First-principles data

compound & space group & case & theory & remark & calculated band gap [eV] & lab value \\
\hline
BiFO2Pb & P2_1/m, no. 11 & -0.75% uniaxial strain along [001] & DD-r2SCANH & - & 4.01 & - \\
Al2La2SSe3 & Pm, no. 6 & - & DFT-HSE06 & - & 1.24 & - \\
MnPtRhSn & F-43m, no. 216 & - & AM05 & - & 0.00 & - \\
Ag4In2Sc5Ti & I4/mmm, no. 139 & - & HISS & - & 0.00 & - \\
Ag2AuIn & P4/mmm, no. 123 & - & DFT-r2SCAN & - & 0.00 & - \\
AlV2 & Cmcm, no. 63 & +3% biaxial strain in the (010) plane & DFT-HSE06 & - & 0.00 & - \\
AuI2Tl & C2/m, no. 12 & +1% uniaxial strain along [001] & DFT (LDA) & - & 1.65 & - \\
Mg3N3Ta & Cmcm, no. 63 & +2% biaxial strain in the (100) plane & DFT (LDA) & doubtful: the gap is so narrow that the bands may be crossed or inverted & 0.11 & - \\
CuMgPtTl & F-43m, no. 216 & - & MS2 & - & 0.00 & - \\
YCd2PO6 & R-3 & - & GW (G0W0@HSE06) & - & 4.20 & - \\
Al2GaP3 & P3m1, no. 156 & -2.4% uniaxial strain along [0001], other dimensions held & DFT-HSE06 & - & 2.07 & - \\
Ba5SrS2Se4 & C2/m & - & evGW0@r2SCAN & - & 3.47 & - \\
BaMgSrTe3 & Cmcm, no. 63 & - & DFT-HSE06 & - & 2.39 & - \\
FeMnNb4Ta4 & Cmmm, no. 65 & +1.6% uniaxial strain along [010] & r2SCAN+SOC & - & 0.00 & - \\
Cd2Mg2STe5Zn2 & C2, no. 5 & - & DFT-PBEsol & - & 1.09 & - \\
Ag5Al & P4/mmm, no. 123 & at 3 GPa & DFT-HSE06 & - & 0.00 & - \\
As2B2GaN & P3m1, no. 156 & at 3 GPa & DFT-PBEsol & doubtful: the gap is so narrow that the bands may be crossed or inverted & 0.03 & - \\
CoPdSn2 & P-3m1, no. 164 & on the lattice of CoCuSn2 & DFT-HSE06 & - & 0.00 & - \\
Cd3ZnSe4 & R3m & - & DFT-HSE06 & - & 1.58 & - \\
B4Nb3 & Immm, no. 71 & +1.5% shear strain between [010] and [001] & HISS & - & 0.00 & unstrained B4Nb3 (Immm): band gap 0 eV (metallic, no gap) \\
HfSeTe & P3m1, no. 156 & - & v2-sregTM & - & 0.00 & - \\
V3N & P6322 & on the lattice of W3N & DFT-r2SCAN & - & 0.00 & unstrained V3N (phase not stated): band gap 0 eV (metallic, no gap) \\
RuPSe & P21/c & - & DFT (LDA) & - & 0.24 & - \\
AgMn2AlO4 & I-42m & - & DFT-PBEsol & not the ground state & 0.00 & - \\